Computed values

According to rev-vdW-DF2, the band of the rock of CH3 bonded to N (mixed with the bend of NH bonded to C and Hf; the lower in wavenumber of 2 such; one mode per cell) at the reacting site after the step O-HfCl3* + MeNH2 → O-HfCl2(NHMe)* + HCl (earlier: HfCl4 binds at O-H and loses Cl as HCl) on Q³ α-cristobalite SiO$_2$(101) surface (4.9 SiOH nm⁻²) (1.6 nm² cell) (remark: such values missed their lab check in r2SCAN+rVV10; the product may have lower forms) has a harmonic wavenumber of 1028 cm-1.